Calculated properties

crystal & symmetry & functional & result \\
\hline
Zn2K2Si8O19 & C2 & r2SCAN meta-GGA & electrons per atom (filled shells, O 2p) 5.2; band centre from the valence band top (filled shells, O 2p) -3.06 eV \\
Mo5W2V2 & P-1 & r2SCAN meta-GGA & states at the Fermi level per eV per atom of its element (V 3d) 0.56; states at the Fermi level per eV per atom of its element (W 5d) 0.31; states at the Fermi level per eV per atom of its element (Mo 4d) 0.36 \\
Mn2GaAl & P4/mmm & r2SCAN meta-GGA & magnetic moment 0.0 μB per atom \\
Zn2AuSr2 & Amm2 & r2SCAN meta-GGA & reflectance (450 nm) 47 %; reflectance (550 nm) 54 %; reflectance (633 nm) 60 %; reflectance (650 nm) 61 % \\
Ca2MgZn3Al4 & P-4m2 & r2SCAN meta-GGA & unscreened plasma energy of free electrons 5.50 eV; least unscreened plasma energy over polarisations 3.61 eV; lowest plasmon 12.77 eV; plasmonic quality −ε1/ε2 at 633 nm 0.14; sunlight absorbed by an opaque piece 37 %; daylight through a 10 nm film 20 % \\
AgCu5 & Cmmm & r2SCAN meta-GGA & mean Bader charge (Cu) 0.04 e; mean Bader charge (Ag) -0.18 e \\
SnPdAg2F8 & P-1 & r2SCAN meta-GGA & electron mass (at 3° from [1−10]) 1.6 m_e; electron mass (at 2° from [110]) 12 m_e \\
Ba5PBr5 & C2/m & HSE06 hybrid DFT & calculated band gap 0.0 eV \\
Zn7Ir2Ba3 & I4/mmm & r2SCAN meta-GGA & shear modulus 17.5 GPa; Young's modulus 46.9 GPa; Poisson ratio 0.34; density 6.59 g/cm³; hydrostatic bulk modulus 47.0 GPa; universal anisotropy index 7.9 \\
SnZnSc & P6_3/mmc & r2SCAN meta-GGA & resistivity times mean free path along worst axis 20.2 ×10⁻¹⁶ Ω m² \\
In2Pd3Hf & Cmmm & r2SCAN meta-GGA & states at the Fermi level per eV per atom of its element (Hf 5d) 0.59; states at the Fermi level per eV per atom of its element (Pd 4d) 0.14; states at the Fermi level per eV per atom of its element (In 5s) 0.052; states at the Fermi level per eV per atom of its element (In 5p) 0.23 \\
C7H7NO2S & P2_1/c & r2SCAN+rVV10 & electron effective mass 37.00 electron masses \\
In8Cu4La & I4/mmm & r2SCAN meta-GGA & absorption of a small sphere in water (400 to 700 nm) 10 μm²/μm³; absorption of a small sphere in water (700 to 1350 nm) 2.6 μm²/μm³ \\
Ca3Y3Si4 & Amm2 & r2SCAN meta-GGA & bulk modulus 62 GPa \\
GaBF4 & Pnma & r2SCAN meta-GGA & volume 14 Å³ per atom \\
BiCo2Ti2Sb & Pm & r2SCAN + SOC & r2SCAN gap with the coupling 1.04 eV \\
InRh6Zr5 & Immm & r2SCAN meta-GGA & interband ε2 (0.5 eV) 95; interband ε2 (0.75 eV) 45; interband ε2 (1 eV) 30; interband ε2 (1.25 eV) 25; interband ε2 (1.5 eV) 19; interband ε2 (2 eV) 14 \\
Mn2EuP2 & P-3m1 & r2SCAN meta-GGA & mean Bader basin volume (Eu) 19.3 Å³; mean Bader basin volume (Mn) 13.7 Å³; mean Bader basin volume (P) 26.4 Å³ \\
Rb7Mn12Sb12 & C2/m & r2SCAN+rVV10 & magnetic moment 0.0 μB per atom \\
VCaNaCl6 & P-31c & r2SCAN+U+rVV10 & magnetisation 0.11 T \\
C16H20MnN8O6 & P-1 & r2SCAN+rVV10 & hole mass (at 19° from the normal to the ab plane) 13 m_e \\
InSrSe2 & P1 & r2SCAN+rVV10 shifted to the HSE06 gap & calculated onset above band gap 0.05 eV; onset of direct absorption at 10 per μm 2.88 eV; direct absorption at 589 nm 3.1 per μm; efficiency of an ideal solar cell 0.5 μm thick by direct absorption 25.4 % \\
La6AsP2Se3 & C2/m & r2SCAN+rVV10 & bulk modulus 76 GPa \\
Ho2SiO4S & Pbcm & r2SCAN meta-GGA & electron density of states mass 0.69 m_e; effective density of conduction states at 300 K 1.4e+19 per cm³; distance to the next conduction band 0.17 eV; hole mass 0.87 m_e; hole density of states mass 3.4 m_e; effective density of valence states at 300 K 1.6e+20 per cm³ \\
Mo6ZrRb8O24 & C2/m & HSE06 hybrid DFT & calculated least direct gap 5.48 eV; calculated band gap with spin-orbit coupling 5.46 eV \\
Pd3NiTiZrHfAs4 & Pm & r2SCAN meta-GGA & states at the Fermi level 0.097 per eV per atom \\
GaSc2CaO & P4/mmm & r2SCAN meta-GGA & resistivity times mean free path along worst axis 35.7 ×10⁻¹⁶ Ω m² \\
ordered Ba0.75Ca0.25Te & P2/c & r2SCAN+rVV10 & shear modulus 19.8 GPa; Young's modulus 49.7 GPa; Poisson ratio 0.26; density 4.95 g/cm³; hydrostatic bulk modulus 34.2 GPa; universal anisotropy index 1.3 \\
Ce4Li6F19 & I23 & r2SCAN+U & site moments (Ce) 0.72 μB \\
AlRh5Mg2Si2 & P4/mbm & r2SCAN meta-GGA & unscreened plasma energy of free electrons 3.07 eV; least unscreened plasma energy over polarisations 2.30 eV; lowest plasmon 20.09 eV; plasmonic quality −ε1/ε2 at 633 nm 0.09; sunlight absorbed by an opaque piece 45 %; daylight through a 10 nm film 33 % \\
SrIr2B2 & Fddd & r2SCAN meta-GGA & resistivity times mean free path along worst axis 68.2 ×10⁻¹⁶ Ω m² \\
ordered In0.75Ga0.25 & Imm2 & r2SCAN meta-GGA & field gradient Vzz (Ga) -0.86 ×10²¹ V/m²; field gradient's asymmetry (Ga) 0.45; quadrupole coupling size (Ga) 3.57 MHz; highest NQR line (Ga) 1.84 MHz \\